First-principles data

With DFT (PBEsol), we obtain for stannite-type Ag2S4SnZn (+2.4% biaxial strain in the (100) plane, other dimensions held) a mean NN distance of 2.431 Å, a shortest Zn–X distance (X in the first shell) of 2.381 Å and a maximum first-shell bond length around zinc of 2.381 Å.
Calculations on B2 RuTi (+0.8% biaxial strain in the (110) plane) with DFT (PBEsol) (remark: without LO-TO splitting) yield a highest optical phonon frequency at Γ of 229 cm-1.
With SevenNet-0 (machine-learned potential), we obtain for Al2NiRh (#123) a C44 of 54.31 GPa, a Poisson's ratio νH in the Hill approximation of 0.409, a polycrystalline P-wave velocity of 5.690 km s⁻¹, a polycrystalline shear wave velocity of 2.233 km s⁻¹ and a Debye temperature from elastic constants of 320.9 K.
Calculations on Ba2InO6Ta (#123) with PET-OMat-S (machine-learned potential) yield an atomic volume of 14.9 Å3/atom.
Calculations on AgCo (#187) (on the lattice of RhCo) with SCAN yield a theoretical bandgap of 0.00 eV.
Calculations on Sb2SrZn2 (#164) (+3% uniaxial strain along [11-20]) with DFT (PBEsol) (remark: doubtful) yield an electronic DOS in a window of about ±0.2 eV centered on the Fermi energy of 0.060 states/eV per atom.
Calculations on ordered Cd0.5Zn0.5O (#31) with DFT-LDA (remark: doubtful: the gap is so narrow that the bands may be crossed or inverted) yield a theoretical direct band gap of 0.021 eV.
Calculations on Ba2CuSe6Te (#87) with PET-OMat-S (machine-learned potential) yield an atomic volume of 29.3 Å3/atom.